Computed values

Within r²SCAN, LuO<sub>7</sub>Si<sub>2</sub>Y (C2) is found to have an average distance from the Si site to its 4 nearest neighbors of 1.631 angstrom.